r2SCAN+rVV10 gives atomic Cl adsorbed on Si(111), with one CH3 on each top Si atom (coverage 0.87 per nm²) (remark: the gap nearly closes, so it's sensitive to the cell and method) a shortest nonbonded distance from adsorbate Cl to surface H of 2.46 Å.

r2SCAN+rVV10 predicts that Si(nPr)Cl3 adsorbed on 4H-SiC(0001), with one OH on each top Si atom (molecular adsorbate, areal density 1.02 nm⁻²) (remark: an idealized termination) has a shortest nonbonded distance from adsorbate Cl to surface H of 2.69 Å.

r2SCAN+rVV10 gives HCl on a β-Si3N4(0001) substrate with NH2 and NH areal densities of 6.0 and 6.0 nm⁻², respectively (molecular adsorbate, areal density 0.67 nm⁻²) (remark: at best metastable, as a reacted form is lower in r2SCAN+rVV10) a shortest nonbonded distance from adsorbate Cl to surface H of 2.83 Å and a largest change in Cl-H bond length on adsorption of 0.003 Å.

r2SCAN+rVV10 gives GeCl4 adsorbed on α-cristobalite SiO2(101) with a mixed termination of 2.4 trimethylsiloxy and 2.4 OH nm⁻² (molecular adsorbate, areal density 0.61 nm⁻²) (remark: distant slab atoms move, so it may depend on the cell's size; one of several forms of this termination) a shortest nonbonded distance from adsorbate Cl to surface H of 2.90 Å and a largest change in Ge-Cl bond length on adsorption of 0.008 Å.